Formula & Space group & Case & Theory & Remark & Substitutional energy [eV] \\
\hline
orthorhombic HfPd & Cmcm & Pt at the Pd position, 1 in 12 & DFT (LDA) & doubtful: it includes the strain energy of another functional's geometry & -0.96 \\